We ran DFT-r2SCAN on Au3PdY2 (space group No. 25) and found that its 4d orbital population per Y atom (occupied states) is 2.0, its normalized first moment of the occupied Y 4d projected density of states about EF is -2.80 eV, its 4d orbital population per Pd atom (occupied states) is 9.4, its normalized first moment of the occupied Pd 4d projected density of states about EF is -2.90 eV, its 5d orbital population per Au atom (occupied states) is 9.6 and its normalized first moment of the occupied Au 5d projected density of states about EF is -4.81 eV.
We ran r2SCAN+rVV10 on Cl2OS (space group No. 14) and found that its 3p orbital population per S atom (occupied states) is 2.4, its S 3p-band center vs. VBM (occupied states) is -4.98 eV, its 3p orbital population per Cl atom (occupied states) is 5.2, its Cl 3p-band center vs. VBM (occupied states) is -1.58 eV, its 2p orbital population per O atom (occupied states) is 4.7 and its O 2p-band center vs. VBM (occupied states) is -3.28 eV.
When C4H4O5N (space group No. 2) is calculated with r2SCAN+rVV10, the 2p orbital population per C atom (occupied states) is 2.0, the C 2p-band center vs. VBM (occupied states) is -5.57 eV, the 1s orbital population per H atom (occupied states) is 0.4, the H 1s-band center vs. VBM (occupied states) is -7.36 eV, the 2p orbital population per O atom (occupied states) is 4.7 and the O 2p-band center vs. VBM (occupied states) is -3.56 eV.
When La5RuTe4 (space group No. 87) is calculated with r2SCAN+rVV10, the 5s orbital population per Te atom (occupied states) is 1.6, the normalized first moment of the occupied Te 5s projected density of states about EF is -11.95 eV, the 5p orbital population per Te atom (occupied states) is 4.4 and the normalized first moment of the occupied Te 5p projected density of states about EF is -3.66 eV.
We ran DFT-r2SCAN on Cu2Ni5Ta (space group No. 139) and found that its 5d orbital population per Ta atom (occupied states) is 4.1, its normalized first moment of the occupied Ta 5d projected density of states about EF is -3.56 eV, its 3d orbital population per Ni atom (occupied states) is 8.9, its normalized first moment of the occupied Ni 3d projected density of states about EF is -2.02 eV, its 3d orbital population per Cu atom (occupied states) is 9.8 and its normalized first moment of the occupied Cu 3d projected density of states about EF is -2.89 eV.
We ran r2SCAN+rVV10 on PtSeS (space group P21/m) and found that its 5d orbital population per Pt atom (occupied states) is 8.3, its Pt 5d-band center vs. VBM (occupied states) is -4.44 eV, its 4p orbital population per Se atom (occupied states) is 4.3, its Se 4p-band center vs. VBM (occupied states) is -3.86 eV, its 3p orbital population per S atom (occupied states) is 4.4 and its S 3p-band center vs. VBM (occupied states) is -3.92 eV.
When TiW4 (space group C2/m) is calculated with DFT-r2SCAN, the 3d orbital population per Ti atom (occupied states) is 2.9, the normalized first moment of the occupied Ti 3d projected density of states about EF is -1.62 eV, the 5d orbital population per W atom (occupied states) is 5.0 and the normalized first moment of the occupied W 5d projected density of states about EF is -2.60 eV.
We ran DFT-r2SCAN on KMo2O8Tl3 (space group No. 164) and found that its 3p orbital population per K atom (occupied states) is 5.9, its K 3p-band center vs. VBM (occupied states) is -11.34 eV, its 6s orbital population per Tl atom (occupied states) is 1.8, its Tl 6s-band center vs. VBM (occupied states) is -2.85 eV, its 6p orbital population per Tl atom (occupied states) is 0.5 and its Tl 6p-band center vs. VBM (occupied states) is -2.75 eV.
When Ba5Ga2Sb (space group No. 140) is calculated with DFT-r2SCAN, the 5p orbital population per Ba atom (occupied states) is 6.0, the normalized first moment of the occupied Ba 5p projected density of states about EF is -14.41 eV, the 4s orbital population per Ga atom (occupied states) is 1.5, the normalized first moment of the occupied Ga 4s projected density of states about EF is -5.58 eV, the 4p orbital population per Ga atom (occupied states) is 3.1 and the normalized first moment of the occupied Ga 4p projected density of states about EF is -1.09 eV.
We ran DFT-r2SCAN on Sc2Fe3Si4 (space group P21/c) and found that its 3d orbital population per Sc atom (occupied states) is 2.1, its normalized first moment of the occupied Sc 3d projected density of states about EF is -2.63 eV, its 3d orbital population per Fe atom (occupied states) is 7.0, its normalized first moment of the occupied Fe 3d projected density of states about EF is -2.24 eV, its 3p orbital population per Si atom (occupied states) is 3.0 and its normalized first moment of the occupied Si 3p projected density of states about EF is -3.88 eV.
When CeHgSe3Tl (space group No. 63) is calculated with r2SCAN+rVV10, the 5d orbital population per Hg atom (occupied states) is 9.9, the Hg 5d-band center vs. VBM (occupied states) is -7.85 eV, the 4p orbital population per Se atom (occupied states) is 4.6 and the Se 4p-band center vs. VBM (occupied states) is -2.79 eV.
When Ag4AlGa3Sr2 (space group No. 115) is calculated with DFT-r2SCAN, the 4d orbital population per Ag atom (occupied states) is 9.7, the normalized first moment of the occupied Ag 4d projected density of states about EF is -5.30 eV, the 4s orbital population per Ga atom (occupied states) is 1.5, the normalized first moment of the occupied Ga 4s projected density of states about EF is -6.24 eV, the 4p orbital population per Ga atom (occupied states) is 2.7 and the normalized first moment of the occupied Ga 4p projected density of states about EF is -2.28 eV.
We ran DFT-r2SCAN on Al4ErMo2 (space group No. 139) and found that its 5d orbital population per Er atom (occupied states) is 2.3, its normalized first moment of the occupied Er 5d projected density of states about EF is -2.53 eV, its 4d orbital population per Mo atom (occupied states) is 5.4, its normalized first moment of the occupied Mo 4d projected density of states about EF is -2.25 eV, its 3p orbital population per Al atom (occupied states) is 2.2 and its normalized first moment of the occupied Al 3p projected density of states about EF is -3.25 eV.
When BaBiGeIr (space group No. 129) is calculated with r2SCAN+rVV10, the 4p orbital population per Ge atom (occupied states) is 3.1, the normalized first moment of the occupied Ge 4p projected density of states about EF is -3.42 eV, the 6s orbital population per Bi atom (occupied states) is 1.8, the normalized first moment of the occupied Bi 6s projected density of states about EF is -10.70 eV, the 6p orbital population per Bi atom (occupied states) is 3.6 and the normalized first moment of the occupied Bi 6p projected density of states about EF is -2.37 eV.
We ran DFT-r2SCAN on AsCa2F13H4 (space group No. 95) and found that its 4s orbital population per As atom (occupied states) is 0.6, its As 4s-band center vs. VBM (occupied states) is -8.87 eV, its 4p orbital population per As atom (occupied states) is 0.9, its As 4p-band center vs. VBM (occupied states) is -5.13 eV, its 1s orbital population per H atom (occupied states) is 0.3 and its H 1s-band center vs. VBM (occupied states) is -4.89 eV.
We ran DFT-r2SCAN on CdCu2O4 (space group No. 141) and found that its 3d orbital population per Cu atom (occupied states) is 9.0, its Cu 3d-band center vs. VBM (occupied states) is -2.87 eV, its 4d orbital population per Cd atom (occupied states) is 9.9, its Cd 4d-band center vs. VBM (occupied states) is -6.87 eV, its 2p orbital population per O atom (occupied states) is 5.0 and its O 2p-band center vs. VBM (occupied states) is -2.99 eV.